DFT results

Formula & Space group & System & Theory & Work function [eV] \\
\hline
orthorhombic Fe$_{5}$Co(110) surface & Cmmm, No. 65 & half a plane of Fe termination above Fe, Fe and Co & r2SCAN & 4.21 \\
monoclinic Sr$_{2}$CaReO$_{6}$(010) surface & P2$_{1}$/c, No. 14 & O termination above O and Sr & r2SCAN & 3.19 \\
hexagonal Zr$_{5}$Pt$_{3}$(0001) surface & P6$_{3}$/mcm, No. 193 & half a plane of Zr termination above Zr$_{3}$Pt$_{3}$ & r2SCAN & 3.59 \\
tetragonal La$_{2}$Pt$_{3}$CuSi$_{4}$(001) surface & P-4m2, No. 115 & half a plane of La termination above Si & r2SCAN & 2.31 \\
tetragonal SrNi$_{2}$Sb$_{2}$(101) surface & I4/mmm, No. 139 & Sb termination above Ni & r2SCAN & 4.50 \\
tetragonal CoNi$_{5}$(100) surface & P4/mmm, No. 123 & 3 Ni termination above CoNi$_{2}$ & r2SCAN & 4.35 \\
tetragonal ScCo$_{2}$RuC(100) surface & P4/mmm, No. 123 & ScCo termination above CoRuC & r2SCAN & 3.89 \\
SrMgPt & Pnma & (001) surface, ending in Sr over Pt & r2SCAN & 2.48 \\